Calculations on the ordered CrAs0.5Sb0.5(11-20) surface (P-6m2) (7.6 Å film) with BLYP yield a work function of 4.26 eV.
With DFT (PBE), we obtain for the Co3Ge2(11-20) surface (P-6m2) (3.9 Å film) a work function of 4.76 eV.
Calculations on a (0001)-oriented film of Ag (about 10 Å thick, with Al for the outermost Ag) with r2SCAN meta-GGA yield a work function of 4.18 eV.
With DFT (PBEsol), we obtain for a (110)-oriented film of HfCoSi (about 8 Å thick (on the ordered crystal's own axes)) a work function of 3.85 eV.
With r2SCAN+rVV10, we obtain for the (10-10) face of nickeline (NiAs) (P6_3/mmc) (9.5 Å film) a work function of 5.07 eV.
Calculations on the PdNiGe2(100) surface (Pmn2_1) (5.3 Å film) with DFT-LDA yield a work function of 4.53 eV.
Calculations on the Ta2NbC3(010) surface (Immm) (6.7 Å film) with DFT (PBEsol) yield a work function of 3.56 eV.
With DFT (PBE), we obtain for the (100) surface of Sc2InN3 (C2/m) (4.8 Å film) a work function of 4.11 eV.
With RPBE, we obtain for the FeRu3(0001) surface (P6_3/mmc) (4.2 Å film) (remark: doubtful) a work function of 4.65 eV.
With rev-vdW-DF2, we obtain for the ordered W0.25Mo0.75(100) surface (C2/m) (4.4 Å film) a work function of 4.82 eV.
Calculations on a (111)-oriented film of CeSn3 (about 8 Å thick, with Y for the outermost Ce) with DFT (PBEsol) yield a work function of 4.03 eV.
Calculations on the (010) surface of Ce2Cu3Zn (Cm) (8.8 Å film) with DFT (PBEsol) yield a work function of 3.60 eV.
Calculations on the ZrGa3(100) surface (I4/mmm) (9.7 Å film) with DFT (PBE) yield a work function of 4.26 eV.
With BLYP, we obtain for the rhombohedral Bi(10-11) surface (R-3m) (7.5 Å film) a work function of 4.10 eV. Experimentally, Bi (R-3m) has a work function of 4.17 eV (contact potential).
With DFT (PBE), we obtain for the ordered W0.5Mo0.5N(11-20) surface (P3m1) (4.4 Å film) a work function of 3.66 eV.
Calculations on the CoAl6(100) surface (I4/mmm) (7.0 Å film) with DFT (PBEsol) yield a work function of 4.00 eV.
Calculations on the rock-salt LaSb(001) surface (Fm-3m) (6.5 Å film) with DFT (PBEsol) yield a work function of 3.79 eV.
Calculations on the (101) surface of MoCo (P4/mmm) (8.5 Å film) with r2SCAN meta-GGA yield a work function of 5.00 eV.
Calculations on the C54-TiSi2(001) surface (4.3 Å film) with DFT (PBE) yield a work function of 3.94 eV. In experiments on TiSi2 (Fddd), the work function is 4 eV (approximate mid-value of reported values).
With vdW-DF-cx, we obtain for the FeCo2Ni(110) surface (P4/mmm) (6.9 Å film) a work function of 4.81 eV.
Calculations on the CoNi2Si6(100) surface (I4/mmm) (3.8 Å film) with DFT (PBE) yield a work function of 4.63 eV.
Calculations on a neutral Ga vacancy defect (v_Ga) (site 1 of 3) in a sheet of GaSe (36-atom cell) with DFT (PBEsol) (remark: doubtful) yield a work function of 5.55 eV.
With DFT (PBEsol), we obtain for the MnP-type ZrTe(001) surface (Pnma) (14.0 Å film) a work function of 3.82 eV.
Calculations on a sheet of SnTiSe4 with DFT (PBEsol) yield a work function of 5.75 eV.